Calculated properties

Within DFT-PBEsol, a neutral Hf vacancy in rock-salt HfC (space group Fm-3m) (32-atom cell) is found to have an average outward relaxation of the first-neighbor shell around the defect of 0.091 angstrom and a displacement d_max of the most displaced host atom of 0.091 angstrom.
Within DFT-PBE, a neutral O vacancy (site 2 of 4) in Hf2TiSiO8 (space group Cmm2) (24-atom cell) is found to have an average outward relaxation of the first-neighbor shell around the defect of 0.321 angstrom and a displacement d_max of the most displaced host atom of 0.466 angstrom.
A neutral Ge vacancy in W5Ge3 (space group P63/mcm) (32-atom cell) was studied in DFT-PBEsol, where its average outward relaxation of the first-neighbor shell around the defect equals -0.115 angstrom and its displacement d_max of the most displaced host atom equals 0.306 angstrom.
Within DFT-PBEsol, a neutral Al-on-Ni antisite in TiNiAl4 (space group Amm2) (36-atom cell) is found to have an average outward relaxation of the first-neighbor shell around the defect of 0.046 angstrom and a displacement d_max of the most displaced host atom of 0.159 angstrom.